Relaxed structures from a DFT study of interstitial O near the interface of amorphous Al2O3 on amorphous InGaZnO4

They can include metastable forms and reference structures, such as a clean host or a free molecule. Learned potentials proposed many of the starting structures, and made any amorphous part.

A periodic cell (Al52Ga20In20O159Zn20), relaxed in r2SCAN:
271
Lattice="11 0 0 0 11 0 0 0 25.6374" pbc="T T T"
O 0.305 9.924 0.239
Ga 8.278 3.773 0.284
O 5.487 6.978 0.444
In 2.53 3.893 0.49
Zn 6.969 0.434 0.689
Zn 3.572 0.524 0.666
Ga 5.602 5.21 1.089
O 8.942 5.336 1.073
In 3.497 7.422 1.095
O 1.356 7.719 1.139
O 7.287 8.797 1.073
In 9.481 9.062 1.131
O 5.837 3.22 1.166
In 10.93 6.126 1.176
O 3.75 5.287 1.44
O 3.097 2.175 1.64
O 9.032 2.664 1.592
Zn 10.934 2.89 1.644
O 3.36 9.788 1.561
O 0.403 0.982 1.74
Zn 1.493 9.657 1.84
O 0.875 4.458 2.201
O 5.846 0.299 2.312
O 8.834 10.603 2.464
Ga 5.782 2.122 2.585
O 9.691 7.488 2.579
O 6.376 5.559 2.843
Zn 8.431 5.802 2.945
Ga 10.399 0.302 3.11
O 4.321 7.681 3.062
Ga 2.84 2.012 3.434
In 4.293 9.859 3.447
Zn 8.844 2.872 3.507
O 0.421 9.716 3.496
O 1.117 6.714 3.72
O 7.157 2.075 3.819
O 4.588 2.674 3.901
Zn 4.99 4.691 3.985
Ga 1.353 4.864 3.974
Ga 10.788 7.954 3.996
O 2.914 0.332 4.111
In 7.396 10.911 4.125
O 9.329 4.548 4.251
Zn 2.933 7.098 4.307
In 6.047 7.325 4.293
O 1.637 2.993 4.366
O 6.035 9.39 4.443
O 10.104 1.47 4.494
O 3.213 5.167 4.591
O 7.928 6.893 5.018
Zn 1.636 10.179 5.04
O 2.994 8.828 5.125
Ga 5.708 2.408 5.518
O 6.173 4.215 5.532
O 8.779 10.058 5.486
Zn 0.117 2.949 5.664
O 10.671 8.114 5.79
O 6.588 0.879 5.94
O 0.839 4.894 5.893
In 8.274 4.982 5.97
O 5.052 6.819 6.115
In 2.784 4.031 6.393
In 9.772 0.541 6.507
O 4.133 2.313 6.596
In 8.676 8.235 6.609
O 0.836 10.738 6.721
Zn 0.29 6.516 6.755
In 3.887 8.291 6.949
O 9.709 2.627 7.029
Zn 2.723 0.921 7.124
O 1.481 2.515 7.182
O 4.136 10.393 7.322
Zn 5.641 5.388 7.372
O 9.404 6.288 7.394
O 1.75 7.668 7.609
In 6.345 10.816 7.674
O 7.418 4.429 7.8
O 7.025 8.801 7.793
Ga 0.807 9.277 7.885
O 3.991 4.503 8.032
O 8.426 0.406 8.157
In 8.075 2.551 8.519
O 6.065 1.875 8.645
Ga 4.4 2.708 8.562
O 10.107 9.027 8.6
In 0.236 3.042 8.807
Zn 8.527 5.51 9.034
O 3.316 1.163 9.127
O 4.189 8.318 9.058
Ga 3.865 10.212 9.232
O 5.918 6.107 9.262
O 1.94 9.753 9.341
O 10.939 1.096 9.511
O 9.431 3.805 9.649
Zn 2.245 7.59 9.58
In 6.303 8.141 9.661
O 5.691 10.387 9.813
O 1.689 3.89 10.006
In 9.342 10.936 10.016
Zn 1.631 0.504 10.118
Ga 9.982 7.895 10.123
O 8.31 7.066 10.224
Ga 4.687 5.28 10.335
O 4.533 3.413 10.383
O 0.478 6.909 10.366
Zn 6.097 1.265 10.557
O 8.049 1.517 10.587
O 3.195 6.401 10.762
Ga 2.876 2.997 11.193
O 9.759 9.361 11.291
In 1.2 5.317 11.597
O 2.169 1.39 11.696
In 9.184 2.849 11.731
O 3.386 9.363 11.808
O 5.434 5.924 12.009
Zn 7.525 6.281 11.971
Ga 4.224 7.506 11.963
O 5.898 8.481 11.953
O 5.207 1.22 12.236
O 10.959 3.666 12.258
O 8.118 4.537 12.39
Zn 5.004 10.323 12.383
O 2.837 4.228 12.533
O 10.11 1.052 12.74
Ga 0.93 1.261 13.036
Ga 9.801 8.941 13.097
O 8.305 7.753 13.208
Ga 2.294 9.122 13.311
Zn 4.351 4.894 13.428
O 0.55 8.277 13.403
O 3.264 7.361 13.499
O 0.587 5.611 13.635
Ga 5.925 2.035 13.682
O 7.781 2.18 13.748
Ga 6.694 8.438 13.763
O 1.532 10.75 13.904
O 5.872 3.839 14.01
Al 7.749 4.061 14.048
Al 0.065 3.991 14.05
O 6.251 10.193 14.056
O 0.989 2.507 14.338
Al 0.654 6.986 14.638
O 9.494 9.938 14.589
In 9.308 1.07 14.776
O 9.438 3.797 14.832
O 7.471 5.585 15.024
O 3.126 9.242 15.096
O 5.742 7.613 15.215
O 4.133 5.703 15.337
Al 3.654 7.516 15.319
O 5.318 1.453 15.373
O 10.213 7.241 15.601
Al 1.955 10.443 15.645
O 1.982 6.784 15.733
Al 6.184 10.931 15.663
O 3.077 3.409 15.833
Al 5.834 5.695 15.82
Al 8.649 6.495 16.04
Al 1.414 2.524 16.083
O 0.671 4.271 16.087
Al 2.459 5.06 16.084
Al 9.839 8.98 16.057
O 7.827 0.309 16.213
O 2.254 1.001 16.313
Al 4.599 2.763 16.414
O 8.194 8.251 16.35
O 0.476 9.67 16.372
O 10.536 1.873 16.471
Al 9.824 3.577 16.658
O 5.75 4.105 16.771
O 5.532 9.754 16.79
Al 6.521 8.227 16.927
O 8.076 2.804 17.228
O 8.929 5.145 17.182
O 3.967 7.668 17.293
O 6.655 6.399 17.357
Al 7.287 4.318 17.616
O 2.737 10.166 17.705
Al 7.896 1.149 17.769
O 4.296 1.939 17.932
O 2.529 5.223 17.858
Al 4.199 9.312 17.856
O 1.541 2.588 18.063
Al 0.992 9.59 18.086
Al 2.636 1.056 18.151
Al 2.745 6.886 18.344
O 10.314 3.518 18.495
O 6.483 0.53 18.642
Al 10.882 1.795 18.635
Al 1.151 4.316 18.628
O 1.378 7.952 18.561
O 10.191 9.102 18.561
O 6.756 8.512 18.707
O 0.87 0.217 18.829
O 9.319 0.815 18.755
O 0.113 5.756 18.873
Al 7.205 6.796 19.137
Al 9.458 5.053 19.21
O 7.475 4.74 19.324
O 8.942 6.839 19.328
Al 10.697 7.444 19.27
Al 5.117 1.51 19.473
O 4.56 9.341 19.641
Al 9.473 10.305 19.657
Al 6.38 9.97 19.791
O 3.34 0.883 19.897
O 3.455 6.76 19.966
O 1.86 4.261 20.34
O 5.949 6.39 20.329
O 5.999 2.8 20.441
O 0.437 1.926 20.45
O 7.989 10.178 20.517
Al 0.968 0.212 20.718
Al 6.153 4.624 20.768
Al 4.852 7.755 20.783
O 2.049 9.766 20.837
O 5.572 0.352 20.882
O 9.78 4.721 20.945
O 0.11 7.483 20.999
Al 3.752 10.452 20.959
Al 2.945 5.48 21.055
O 10.436 10.385 21.089
Al 1.292 3.014 21.471
O 6.204 8.775 21.48
O 4.368 4.552 21.592
Al 6.591 1.66 21.813
Al 0.06 5.8 21.82
Al 1.663 8.187 21.77
O 3.606 8.312 22.016
Al 7.589 9.62 22.144
O 8.265 2.343 22.237
O 1.835 6.297 22.163
O 7.193 4.863 22.279
Al 8.866 4.199 22.375
O 1.004 0.469 22.538
O 2.685 2.46 22.491
O 0.453 3.998 22.642
O 3.878 10.936 22.774
Al 4.131 3.381 22.895
Al 10.607 10.246 22.873
O 6.981 0.104 23.019
O 9.056 9.079 22.996
O 5.606 2.427 23.107
O 9.79 5.96 23.101
Al 2.476 0.861 23.303
O 0.759 8.862 23.278
O 5.036 6.465 23.398
Al 4.136 7.907 23.638
Al 6.558 5.759 23.681
Al 9.258 7.471 23.783
Al 5.354 10.812 23.768
Al 8.718 1.739 23.854
O 10.005 0.548 24.189
O 9.318 3.554 24.188
O 7.561 7.156 24.226
Al 0.094 3.961 24.328
O 5.349 9.112 24.32
O 4.045 3.52 24.667
O 2.805 7.994 24.763
O 2.154 0.566 24.969
Al 5.71 2.692 24.978
O 6.655 4.566 25.043
Al 1.037 8.392 25.009
O 7.505 1.996 25.147
O 5.197 0.851 25.214
O 0.985 5.167 25.226
O 10.241 7.686 25.253
Al 6.497 8.131 25.262
O 0.584 2.601 25.353
Al 0.449 0.756 25.505
O 7.731 9.777 25.583

A periodic cell (Al52Ga20In20O159Zn20, charge +1, net moment 1 μB), relaxed in r2SCAN:
271
Lattice="11 0 0 0 11 0 0 0 25.6374" pbc="T T T"
O 7.619 9.421 0.207
O 0.368 10.001 0.209
In 2.614 3.98 0.412
O 9.126 5.428 0.641
O 5.779 7.136 0.639
Zn 6.834 0.099 0.725
Zn 3.541 0.633 0.669
In 3.683 7.545 1.042
In 9.486 9.166 1.053
O 5.845 3.227 1.153
Ga 5.76 5.278 1.166
O 1.532 7.859 1.152
O 3.875 5.401 1.268
O 8.073 5.854 1.336
In 0.195 6.289 1.345
Zn 10.999 2.998 1.492
O 9.065 3.079 1.527
O 3.422 9.892 1.539
O 0.298 1.08 1.646
O 3.036 2.281 1.632
Zn 1.545 9.784 1.821
O 0.854 4.51 2.281
O 5.823 0.319 2.379
O 8.816 10.642 2.442
Ga 5.872 2.16 2.593
O 9.734 7.587 2.568
O 6.286 5.58 3.016
Ga 10.383 0.383 3.063
O 4.295 7.762 3.067
Zn 8.44 6.101 3.316
Ga 2.862 2.094 3.436
Zn 8.868 3.006 3.453
O 0.442 9.824 3.473
In 4.299 9.927 3.462
O 1.069 6.766 3.657
O 7.273 2.078 3.764
O 4.634 2.684 3.902
Ga 1.331 4.907 4.032
Ga 10.816 8.09 4.002
O 2.898 0.392 4.062
Zn 4.957 4.696 4.099
In 7.4 10.94 4.133
Zn 2.883 7.169 4.248
O 9.343 4.64 4.293
O 1.69 3.044 4.441
In 5.963 7.349 4.36
O 6.043 9.407 4.45
O 10.124 1.549 4.452
O 3.18 5.247 4.618
Zn 1.645 10.282 5.042
O 7.88 6.902 5.081
O 2.953 8.876 5.124
O 8.79 10.092 5.478
Ga 5.626 2.412 5.586
O 6.164 4.185 5.62
Zn 0.094 2.993 5.67
O 10.657 8.152 5.792
O 6.526 0.884 5.906
O 0.809 4.95 5.909
In 8.294 4.913 6.065
O 5.012 6.84 6.172
In 2.738 4.07 6.426
In 9.739 0.623 6.468
O 4.047 2.324 6.614
In 8.673 8.274 6.64
O 0.812 10.794 6.723
Zn 0.263 6.561 6.785
O 9.583 2.728 6.942
In 3.822 8.318 6.96
Zn 2.641 0.953 7.174
O 1.399 2.569 7.213
O 4.096 10.42 7.329
Zn 5.62 5.417 7.422
O 9.39 6.311 7.416
O 1.716 7.706 7.619
In 6.31 10.835 7.663
O 7.015 8.834 7.806
O 7.385 4.47 7.886
Ga 0.778 9.322 7.881
O 3.965 4.516 8.049
O 8.406 0.445 8.121
In 8.046 2.572 8.537
O 6.032 1.886 8.621
Ga 4.366 2.726 8.582
O 10.076 9.047 8.594
In 0.227 3.085 8.87
O 3.277 1.189 9.144
Zn 8.528 5.535 9.078
O 4.151 8.346 9.068
Ga 3.835 10.237 9.24
O 5.879 6.145 9.293
O 1.903 9.783 9.345
O 10.907 1.117 9.496
Zn 2.227 7.623 9.6
O 9.42 3.814 9.658
In 6.273 8.171 9.67
O 5.665 10.409 9.808
O 1.717 3.9 10.027
In 9.316 10.933 9.976
Zn 1.586 0.519 10.14
Ga 9.973 7.908 10.127
O 8.297 7.092 10.235
O 4.54 3.417 10.397
Ga 4.671 5.287 10.363
O 0.466 6.915 10.362
Zn 6.074 1.277 10.551
O 8.029 1.516 10.575
O 3.177 6.412 10.775
Ga 2.886 2.987 11.218
O 9.763 9.384 11.281
In 1.223 5.333 11.605
O 2.159 1.386 11.711
In 9.165 2.832 11.745
O 3.375 9.366 11.811
O 5.887 8.489 11.948
O 5.426 5.931 12.029
Zn 7.516 6.279 11.974
Ga 4.217 7.512 11.972
O 5.192 1.227 12.235
O 10.944 3.681 12.226
O 8.108 4.533 12.389
Zn 4.992 10.329 12.389
O 2.847 4.225 12.545
O 10.11 1.065 12.754
Ga 0.928 1.252 13.056
Ga 9.8 8.938 13.081
O 8.304 7.751 13.196
Ga 2.285 9.117 13.312
Zn 4.356 4.893 13.441
O 0.547 8.26 13.389
O 3.254 7.355 13.502
Ga 5.925 2.033 13.678
O 7.784 2.177 13.741
O 0.622 5.587 13.652
Ga 6.694 8.436 13.756
O 1.51 10.734 13.914
O 5.874 3.834 14.025
Al 0.046 3.979 14.008
O 6.25 10.189 14.048
Al 7.75 4.056 14.051
O 0.989 2.524 14.337
Al 0.667 6.977 14.633
O 9.493 9.932 14.574
In 9.306 1.065 14.782
O 9.448 3.796 14.829
O 7.475 5.574 15.029
O 3.125 9.235 15.093
O 5.752 7.605 15.212
O 4.138 5.695 15.339
Al 3.658 7.509 15.315
O 5.324 1.444 15.365
O 10.218 7.224 15.582
O 1.986 6.777 15.741
Al 1.945 10.421 15.651
Al 6.189 10.923 15.654
O 3.076 3.395 15.826
Al 5.839 5.678 15.824
Al 8.663 6.474 16.035
Al 9.838 8.96 16.025
Al 1.411 2.513 16.085
Al 2.459 5.046 16.075
O 7.831 0.293 16.212
O 0.673 4.255 16.162
O 2.242 0.983 16.304
O 8.206 8.231 16.35
Al 4.602 2.755 16.401
O 0.466 9.646 16.378
O 10.539 1.861 16.469
Al 9.847 3.574 16.665
O 5.757 4.09 16.781
O 5.548 9.747 16.789
Al 6.53 8.212 16.917
O 8.089 2.785 17.219
O 8.946 5.134 17.184
O 3.986 7.662 17.274
O 6.669 6.381 17.363
Al 7.31 4.301 17.607
O 2.728 10.137 17.692
Al 7.913 1.133 17.765
O 2.549 5.208 17.845
Al 4.204 9.307 17.833
O 4.289 1.899 17.901
Al 2.63 1.022 18.134
O 1.545 2.553 18.069
Al 0.986 9.553 18.091
Al 2.764 6.87 18.313
O 10.31 3.49 18.526
Al 10.893 1.775 18.648
Al 1.175 4.293 18.601
O 1.389 7.915 18.565
O 10.209 9.062 18.595
O 6.501 0.51 18.654
O 6.789 8.495 18.699
O 0.876 0.187 18.838
O 9.329 0.794 18.761
O 0.133 5.708 18.952
Al 7.241 6.784 19.122
O 7.503 4.688 19.327
Al 9.476 5.01 19.275
Al 10.717 7.409 19.302
Al 5.098 1.46 19.427
O 8.965 6.797 19.37
O 4.592 9.326 19.617
Al 9.502 10.284 19.658
Al 6.418 9.945 19.781
O 3.372 0.819 19.876
O 3.52 6.732 19.91
O 1.948 4.218 20.288
O 5.991 6.37 20.316
O 5.951 2.784 20.38
O 0.462 1.905 20.467
O 8.02 10.145 20.524
Al 0.989 0.186 20.722
Al 6.157 4.609 20.719
Al 4.887 7.74 20.706
O 2.065 9.724 20.834
O 5.602 0.312 20.9
O 9.763 4.683 21.049
Al 3.005 5.453 21
O 0.131 7.445 21.029
Al 3.762 10.388 20.96
O 10.459 10.359 21.092
Al 1.374 2.997 21.44
O 6.245 8.729 21.45
O 4.425 4.557 21.603
Al 6.527 1.662 21.694
Al 0.159 5.751 21.846
Al 1.7 8.144 21.762
O 3.683 8.29 21.971
O 1.944 6.305 22.108
Al 7.66 9.493 22.118
O 8.219 2.133 22.159
O 7.2 4.742 22.228
Al 8.777 3.879 22.271
O 2.773 2.389 22.399
O 1.042 0.42 22.544
O 0.657 4.041 22.615
O 3.9 10.884 22.779
Al 4.176 3.332 22.856
Al 10.666 10.181 22.858
O 9.125 8.989 22.984
O 5.625 2.313 23.086
O 7.106 10.987 23.096
Al 2.512 0.853 23.284
O 10.232 5.991 23.336
O 0.823 8.827 23.284
Al 6.652 5.68 23.645
O 5.136 6.445 23.55
Al 4.215 7.89 23.59
Al 8.427 1.188 23.699
Al 9.436 7.431 23.836
Al 5.381 10.783 23.751
O 9.299 3.658 23.998
O 9.962 0.42 24.121
Al 0.038 4.223 24.229
O 7.707 7.049 24.178
O 5.446 9.077 24.237
O 4.074 3.442 24.62
O 2.908 8.046 24.735
O 2.156 0.698 24.957
Al 5.713 2.641 24.992
O 6.703 4.46 24.972
Al 1.136 8.453 25.025
O 7.529 1.841 25.105
O 5.221 0.789 25.227
O 0.457 2.703 25.215
Al 6.649 8.128 25.154
O 1.043 5.221 25.324
O 10.343 7.733 25.345
Al 0.414 0.855 25.408
Ga 8.294 3.55 25.587

A periodic cell (Al52Ga20In20O159Zn20), relaxed in r2SCAN:
271
Lattice="11 0 0 0 11 0 0 0 25.6374" pbc="T T T"
Ga 8.243 3.732 0.145
O 5.291 6.967 0.065
O 0.205 9.905 0.211
In 2.473 3.884 0.477
Zn 6.894 0.288 0.709
Zn 3.494 0.535 0.669
Ga 5.487 5.225 0.923
O 8.939 5.306 0.919
In 9.227 9.056 1.033
O 5.744 3.232 1.11
In 3.45 7.462 1.09
O 1.335 7.725 1.134
In 10.934 6.124 1.177
O 3.684 5.311 1.411
O 7.333 8.008 1.426
O 8.993 2.799 1.603
Zn 10.917 2.874 1.638
O 3.266 9.82 1.592
O 0.284 0.958 1.703
O 3.002 2.182 1.655
Zn 1.379 9.662 1.804
O 0.835 4.455 2.213
Zn 8.028 6.394 2.21
O 5.763 0.315 2.338
O 8.694 10.617 2.436
Ga 5.727 2.151 2.534
O 9.736 7.479 2.504
O 6.281 5.596 2.675
O 4.314 7.723 3.029
Ga 10.288 0.265 3.074
Ga 2.784 2.058 3.464
Zn 8.806 2.961 3.508
O 0.353 9.722 3.488
In 4.216 9.914 3.465
O 1.102 6.728 3.717
O 7.105 2.149 3.768
O 4.55 2.724 3.866
Zn 4.939 4.749 3.864
Ga 1.311 4.89 3.994
Ga 10.746 7.945 3.966
In 7.333 10.964 4.122
O 2.868 0.395 4.186
In 6.041 7.413 4.237
Zn 2.922 7.116 4.286
O 1.593 3.041 4.413
O 10.034 1.425 4.458
O 5.941 9.47 4.518
O 9.63 4.272 4.576
O 3.204 5.196 4.56
O 7.902 6.958 4.972
Zn 1.557 10.192 5.017
O 2.942 8.853 5.096
Ga 5.715 2.492 5.45
O 6.159 4.319 5.43
O 8.708 10.073 5.467
Zn 10.973 3.122 5.636
O 10.63 8.146 5.76
O 6.626 0.993 5.941
In 8.269 5.075 5.866
O 0.916 5 5.974
O 5.045 6.875 6.075
In 9.767 0.55 6.438
In 2.784 4.076 6.399
O 4.168 2.382 6.58
In 8.634 8.269 6.572
O 0.817 10.767 6.724
Zn 0.276 6.596 6.767
In 3.882 8.349 6.905
Zn 2.723 0.983 7.069
O 9.774 2.568 7.112
O 1.497 2.552 7.175
Zn 5.651 5.431 7.295
O 4.132 10.45 7.288
O 9.364 6.35 7.374
O 1.744 7.745 7.61
In 6.349 10.856 7.631
O 7.413 4.438 7.696
O 7.007 8.838 7.785
Ga 0.815 9.345 7.913
O 4.032 4.552 8.041
O 8.427 0.404 8.117
In 8.08 2.558 8.467
Ga 4.42 2.735 8.542
O 6.079 1.894 8.648
O 10.118 9.075 8.636
In 0.239 3.042 8.798
Zn 8.474 5.53 8.975
O 4.185 8.36 9.022
O 3.316 1.208 9.12
O 5.953 6.137 9.208
Ga 3.867 10.27 9.194
O 1.955 9.81 9.363
O 9.39 3.833 9.614
Zn 2.268 7.648 9.565
In 6.296 8.181 9.649
O 10.938 1.158 9.658
O 5.68 10.412 9.795
In 9.355 10.906 9.946
O 1.713 3.912 9.982
Ga 9.984 7.905 10.131
Zn 1.649 0.543 10.172
O 8.319 7.069 10.212
Ga 4.69 5.299 10.251
O 4.552 3.434 10.368
O 0.506 6.952 10.358
Zn 6.115 1.27 10.55
O 8.066 1.477 10.575
O 3.215 6.43 10.727
Ga 2.896 3.017 11.168
O 9.763 9.371 11.302
In 1.242 5.364 11.557
In 9.192 2.827 11.67
O 2.209 1.428 11.75
O 3.39 9.363 11.841
Zn 7.542 6.264 11.946
O 5.908 8.485 11.932
O 5.455 5.92 11.951
Ga 4.238 7.517 11.956
O 10.96 3.705 12.135
O 5.237 1.229 12.236
O 8.16 4.527 12.391
Zn 5.012 10.334 12.386
O 2.865 4.272 12.501
O 10.162 1.149 12.831
Ga 0.99 1.296 13.118
Ga 9.812 8.915 13.094
O 8.31 7.731 13.194
Ga 2.301 9.124 13.337
Zn 4.372 4.942 13.414
O 0.572 8.261 13.409
O 3.305 7.323 13.5
O 0.614 5.592 13.63
Ga 5.935 2.054 13.687
O 7.791 2.198 13.798
Ga 6.706 8.429 13.758
Al 0.011 3.988 13.883
O 5.884 3.866 13.977
O 6.262 10.186 14.041
O 1.544 10.76 13.951
Al 7.779 4.062 14.053
O 1.054 2.652 14.345
Al 0.677 6.962 14.642
O 9.502 9.913 14.581
In 9.303 1.046 14.802
O 9.501 3.864 14.828
O 7.481 5.569 15.033
O 3.13 9.218 15.093
O 5.759 7.603 15.21
Al 3.678 7.502 15.332
O 5.321 1.451 15.368
O 4.159 5.693 15.364
O 10.227 7.211 15.591
Al 6.188 10.923 15.65
O 2.004 6.763 15.732
Al 1.979 10.422 15.704
Al 5.854 5.673 15.841
O 3.086 3.42 15.894
Al 8.666 6.466 16.044
Al 9.848 8.951 16.046
Al 1.418 2.543 16.123
O 7.83 0.274 16.214
Al 2.514 5.079 16.17
O 2.251 1.011 16.312
O 10.556 1.879 16.408
Al 4.597 2.732 16.446
O 0.724 4.279 16.425
O 8.209 8.22 16.351
O 0.478 9.632 16.388
Al 9.857 3.571 16.673
O 5.766 4.07 16.774
O 5.541 9.746 16.768
Al 6.527 8.219 16.927
O 8.095 2.762 17.186
O 8.93 5.121 17.19
O 4.002 7.673 17.322
O 6.657 6.383 17.369
Al 7.308 4.264 17.615
O 2.722 10.136 17.648
Al 7.895 1.119 17.772
O 4.284 1.883 17.945
O 2.619 5.258 17.943
Al 4.221 9.335 17.864
O 1.536 2.531 18.122
Al 1 9.539 18.106
Al 2.62 1.022 18.177
O 10.271 3.46 18.528
Al 1.136 4.311 18.498
Al 2.857 6.907 18.466
O 1.416 7.905 18.602
O 10.203 9.045 18.573
O 6.489 0.521 18.655
O 9.331 0.764 18.733
Al 10.885 1.769 18.702
O 6.787 8.507 18.698
O 0.875 0.176 18.836
O 0.081 5.717 18.872
Al 7.2 6.802 19.132
Al 9.433 4.991 19.249
O 7.497 4.657 19.322
Al 10.701 7.401 19.266
O 8.938 6.797 19.368
Al 5.091 1.44 19.487
O 4.575 9.45 19.591
Al 9.458 10.256 19.649
Al 6.353 9.921 19.811
O 3.323 0.832 19.933
O 3.521 6.758 20.11
O 1.8 4.247 20.312
O 6.006 6.328 20.341
O 5.952 2.785 20.415
O 0.401 1.869 20.491
O 7.98 10.144 20.521
Al 0.972 0.158 20.72
Al 6.175 4.574 20.747
O 2.019 9.696 20.802
O 5.61 0.341 20.925
O 9.752 4.661 20.98
Al 2.913 5.41 21.046
O 0.135 7.409 20.997
Al 3.736 10.333 20.98
O 10.431 10.329 21.071
Al 4.957 7.485 21.234
Al 1.261 2.998 21.454
O 6.212 8.766 21.508
O 4.338 4.502 21.6
Al 6.548 1.678 21.762
Al 1.696 8.165 21.803
Al 0.046 5.734 21.855
O 3.596 8.425 22.102
O 8.207 2.304 22.22
O 1.837 6.276 22.166
Al 7.604 9.603 22.158
O 7.158 4.831 22.286
Al 8.81 4.123 22.404
O 1.006 0.381 22.534
O 2.638 2.418 22.478
O 0.472 3.998 22.651
O 3.886 10.948 22.784
Al 4.088 3.316 22.874
Al 10.596 10.193 22.855
O 5.104 6.657 22.964
O 9.066 9.038 22.968
O 7.068 0.138 23.072
O 5.563 2.365 23.102
O 9.772 5.964 23.086
Al 2.456 0.823 23.304
O 0.735 8.812 23.265
Al 6.518 5.837 23.628
Al 4.17 7.971 23.746
Al 8.464 1.416 23.765
Al 9.227 7.447 23.788
Al 5.357 10.836 23.783
O 9.946 0.493 24.121
O 9.269 3.592 24.15
O 7.523 7.185 24.225
Al 0.032 3.936 24.323
O 5.364 9.161 24.368
O 3.999 3.53 24.638
O 2.757 7.988 24.756
O 2.091 0.554 24.967
Al 5.654 2.666 24.97
O 6.561 4.599 24.972
Al 0.971 8.379 25.011
O 7.457 1.984 25.147
O 5.142 0.858 25.233
O 0.95 5.135 25.219
O 10.217 7.647 25.244
O 0.509 2.573 25.34
Al 6.594 8.233 25.418
Al 0.362 0.728 25.465
O 7.641 9.781 25.469
